Computed values

DFT-HSE06 run on KRb₃Sr₄BiAs₃ (#107) finished: highest zone-centre vibration of the computed cell = 161.0 cm⁻¹, energy of mixing from KRb3Sr4Bi4 and KRb3Sr4As4 in the I4mm structure = 9.195 meV/atom
DFT-PBEsol run on Ni4SeTe3 (R3m) finished: volume = 21 Å³ per atom
OFR2 run on Mn₃Mo (#71) finished: calculated band gap = 0.0 eV
r2SCAN+SOC run on Hf₂Zr₃TaCu₂ (#107) finished: formation energy = 0.0 eV per atom
rVV10 run on ZrTeH₂ (#166) finished: shear modulus (Hill average) = 25.73 GPa, Young's modulus (Hill average) = 65.82 GPa, elastic constant C11 = 159.0 GPa, elastic constant C12 = 41.70 GPa, elastic constant C13 = 15.33 GPa, elastic constant C33 = 54.04 GPa
DFT-PBEsol run on SrCuO₆I (#149), uniaxial strain ∥ [11̄00]: +1.5% finished: volume = 14 Å³ per atom
DFT (LDA) run on Mg₂Zn₂STe₂Se (#6) (remark: doubtful: it includes the strain energy of another functional's geometry) finished: formation energy = -0.8 eV per atom
DFT-r2SCAN run on Fe₉SnSi₂ (#71) (remark: doubtful) finished: highest zone-centre vibration of the computed cell = 322.1 cm⁻¹
rVV10 run on CrAlSe₃ (#36) (remark: without LO-TO splitting) finished: highest zone-center phonon = 389 cm⁻¹
PET-OMat-S (machine-learned potential) run on YSH (P63/mmc), +2% biaxial strain in the (11-20) plane, other dimensions held finished: energy relative to the unstrained cell = 8.253 meV/atom, mean in-plane stress, positive in tension = 3.901 GPa
MACE-MPA-0 (machine-learned potential) run on CoRuPd₄Al₆ (#139) finished: elastic Debye temperature = 408.7 K
HLE16 run on CsK₃BeBi₂ (#160) finished: electron effective mass = 0.34 electron masses
DFT-PBEsol run on KScSe2 (R-3m) finished: mean electronic relative permittivity = 6.735, long-wavelength refractive index (mean over directions) = 2.595
MACE-MPA-0 (machine-learned potential) run on La2Rh4NiPdB2 (I4/mmm), -3% uniaxial strain along [001] finished: lowest optical phonon at the zone centre (negative if imaginary) = 28.97 cm⁻¹
DFT-HSE06 run on BaVN₃ (#63) finished: formation energy = -0.8 eV per atom
DFT-HSE06 run on MgCdSSe (#156), at 8 gigapascals finished: volume = 23 Å³ per atom
r2SCAN+D3(BJ) run on ZnN6 (P21/c), +0.75% uniaxial strain along [010] finished: volume = 14 Å³ per atom
PET-MAD-S 1.6 (machine-learned potential) run on AlB2-type vanadium diboride (remark: without LO-TO splitting) finished: highest zone-center phonon = 896 cm⁻¹
DFT-r2SCAN run on B3 beryllium selenide finished: Poisson's ratio (Hill average) = 0.215, longitudinal speed of sound in a polycrystal = 6.056 km/s, transverse speed of sound in a polycrystal = 3.647 km/s, elastic Debye temperature = 464.8 K
DFT-PBEsol run on TiRe2Mo (Fm-3m) finished: density of states within about 0.2 eV of the Fermi level = 0.401 states/eV per atom, mean Fermi velocity = 4.187 10⁵ m/s, Drude plasma energy (mean over directions) = 4.148 eV, resistivity times mean free path, ρλ (mean over directions) = 16.82 10⁻¹⁶ Ω m²
DFT-PBEsol run on kesterite-type copper zinc germanium sulfide, ε_biax = +3% in the (100) plane, all other strains zero finished: lowest optical phonon at the zone centre (negative if imaginary) = 82.74 cm⁻¹
DFT-HSE06 run on ScHfAg₄ (#123) finished: volume = 19 Å³ per atom
r2SCAN+D4 run on half-Heusler MgCuSb finished: density of states within about 0.4 eV of the Fermi level = 0.097 states/eV per atom
DFT-r2SCAN run on Cd₅HgSe₄Te₂ (#156), uniaxial strain ∥ [112̄0]: +1.5% (remark: without LO-TO splitting) finished: highest zone-center phonon = 191 cm⁻¹